cubic AuMn (space group Pm-3m) was studied in PBEsol (remark: not the ground state), where its enthalpy of formation equals 0.08 eV/atom.